PdSi (111) (Pnma) on top of YOF (0001) (R-3m) by r²SCAN+rVV10 with HSE06 band edges (remark: this method failed a lab check: a barrier's change between two metals on one substrate) -> electron barrier height 3.22 eV, hole barrier height 3.44 eV